Calculated properties

Rb5LaO4 (Pmmn) / r2SCAN + SOC / valence-band spin splitting: 0.00 meV / valence-band spin-splitting constant: 0.00 eV Å / SOC-induced conduction-band spin splitting: 0.00 meV / spin-splitting parameter α of the conduction band: 0.00 eV Å
C18H15AgN4O4 (#2) / r2SCAN + SOC / valence-band spin splitting: 0.00 meV / valence-band spin-splitting constant: 0.00 eV Å / SOC-induced conduction-band spin splitting: 0.00 meV / spin-splitting parameter α of the conduction band: 0.00 eV Å
trigonal rubidium silver titanium chloride (RbAgTiCl<sub>6</sub>) (P312, No. 149) / r2SCAN + SOC / valence-band spin splitting: 31 meV / valence-band spin-splitting constant: 0.13 eV Å / SOC-induced conduction-band spin splitting: 0.00 meV
orthorhombic La<sub>3</sub>AsSe<sub>6</sub> (Cmc2<sub>1</sub>, No. 36) / r2SCAN + SOC / valence-band spin splitting: 3 meV / SOC-induced conduction-band spin splitting: 12 meV